We ran B2GP-PLYP-D3(BJ)//ωB97X-D3(BJ) on gaseous RhCp (name: (cyclopentadienyl)rhodium) (remark: the singlet is spin-contaminated, so the true gap is probably about twice this) and found that its Eel(S = 0) − Eel(S = 1) is 0.26 eV. We ran DFT-LDA on GeO2 (rutile) (stress-free, space group P42/mnm, the ideal rutile cell's axes a ≤ b, single domain at 0 K and fixed strain) (remark: the same calculation in r2SCAN+rVV10 missed its lab check) and found that its εs along a is 14.3, its static permittivity εb is 14.3 and its static dielectric constant along c is 10.7. We ran ωB97M-V//r²SCAN+rVV10 on the reaction O-H* + SiMe2(C2H4CF3)(NMe2) → O-SiMe2(C2H4CF3)* + HNMe2 (SiMe2(C2H4CF3)(NMe2) = (dimethylamino)dimethyl(3,3,3-trifluoropropyl)silane) on methyl-terminated amorphous SiO2 with residual OH (2.8 Si-CH3 and 1.4 OH per nm²), a model of SiOCH (A = 1.45 nm² per cell) (remark: r2SCAN+rVV10 missed its lab check on barriers; one patch of a glass that a learned potential made; the slab may have a lower form) and found that its ΔE‡ (from the adsorbed state) is 0.45 eV and its apparent barrier (transition state vs. separated reactants) is -0.46 eV. When NiAs-type BiNi (space group P63/mmc, hexagonal) (r2SCAN-optimized geometry) is calculated with HSE06 hybrid DFT, the ballistic-limit conductance per cross-sectional area, current crossing the (0001) plane is 0.777 ×10¹⁵ S/m², the ballistic-limit conductance per cross-sectional area, current crossing the (10-10) plane is 0.810 ×10¹⁵ S/m², the ballistic-limit conductance per cross-sectional area, current crossing the (11-20) plane is 0.834 ×10¹⁵ S/m² and the ballistic-limit conductance per cross-sectional area, current crossing the (10-11) plane is 0.787 ×10¹⁵ S/m². We ran ωB97M-V without VV10//ωB97X-D3(BJ) on gaseous MgBr (name: magnesium monobromide) and found that its molecular dipole moment is 3.62 D. We ran r²SCAN + Landauer transport on cobalt at a Σ5 coincidence-site-lattice symmetric tilt boundary in fcc Rh, (210) plane and [001] tilt axis (substitutional at Rh site, 1.24 solute atoms/nm²) (remark: this method missed its lab check on pure metals' clean boundaries; what a magnetic solute adds depends strongly on the functional; may not be converged) and found that its increase in resistance-area product over the clean boundary is 0.043 fΩ m², its RA is 0.352 fΩ m², its mean reflection coefficient for electrons is 45.3 % and its conductance per area from the Landauer formula is 1.289 ×10¹⁵ S/m². We ran r²SCAN+rVV10 on the reaction O-SiMe3* + Al2Me6 → O-Al2Me5* + SiMe4 (inhibitor's displacement; following O-H* + SiMe3(NMe2) → O-SiMe3* + HNMe2; the grafted Si is bonded to one O of the surface) on hydroxyl-terminated α-Al2O3(0001), 15.3 bridging OH per nm² (A = 1.37 nm² per surface cell) (remark: crowded by its periodic images; other bonds change too) and found that its zero-point correction to Ea from the adsorbed state is -0.03 eV and its zero-point vibrational contribution to the energy of the activated complex, relative to the separated reactants is -0.03 eV. When an O atom (bonded to 2 In and 1 Zn at 1.98 to 2.21 Å) in amorphous In-Ga-Zn oxide (In:Ga:Zn = 3:1:2) (defect-free, quenched sample 1) is calculated with r2SCAN meta-GGA (remark: such values missed their lab check; a learned potential made the glass), the C_Q(¹⁷O) is 3.75 MHz and the quadrupolar asymmetry parameter ηQ is 0.58.